Calculated properties

| Formula | Space group | Functional | Formation energy [eV/atom] | expt. |
|---|---|---|---|---|
| orthorhombic perovskite LaTmO3 | - | PBE | -3.51 | - |
| LuBi(BO3)2 | P-1 | r2SCAN | -2.65 | - |
| VMn3B4 | Pm | r2SCAN | -0.53 | - |
| ThCr2Si2-type BaCu2S2 | - | HSE06 | -1.13 | - |
| Ti3Co4Rh2Sn3 | I4/mmm | r2SCAN | -0.50 | - |
| Ac4Te5S | P21/m | r2SCAN+rVV10 | -2.02 | - |
| CsCl-type MnZn | - | PBE | 0.08 | - |
| BaAgF4 | I4/mcm | r2SCAN+rVV10 | -2.78 | - |
| LiNiGe2 | Cmcm | PBE | -0.30 | - |
| Ba2Mn3O8 | C2/m | PBE | -2.10 | - |
| CrCl3 | Pm-3m | PBE | -0.86 | CrCl3 (hexagonal): formation enthalpy -563.2 kJ/mol (298 K) |
| Y2Co2Ni15 | P63/mmc | r2SCAN | -0.16 | - |